Computed values

formula & symmetry & case & method & bulk elastic modulus [GPa] \\
\hline
monoclinic CaSb4 & #14 & - & PBEsol & 26 \\
orthorhombic Mn3Co4Ge & #63 & - & PET-OMat-S (machine-learned potential) & 215 \\
V6SnSi & Pm-3 & - & PBEsol & 190 \\
monoclinic TeAsBr & #11 & - & rev-vdW-DF2 & 24 \\
TiW2Mo4Al & R-3m & R-3m order with 50% unlike pairs & EAM (force field) & 204 \\
MgNi2Al & P63/mmc & - & EAM (force field) & 102 \\
tetragonal Pt2Ni9Ge & #139 & ordered I4/mmm structure with 67% unlike-atom pairs & SevenNet-l3i5 (machine-learned potential) & 206 \\
monoclinic TaNbAs2P2 & #6 & - & PBEsol & 156 \\
tetragonal BaLaTi2O5 & #123 & - & PBEsol & 163 \\
TiPd & P4/nmm & on the lattice of TiAg & PBEsol & 92 \\
Li3MgPt4Zn4 & Cm & - & PET-OMat-S (machine-learned potential) & 103 \\
orthorhombic Na2TlBr3 & #71 & - & PBEsol & 21 \\